When InSb<sub>3</sub>Se<sub>2</sub>Te<sub>4</sub> [Pm, #6] is calculated with PET-OMAD-S+D3(BJ) (machine-learned potential), the volume is 27.6 Å³/atom.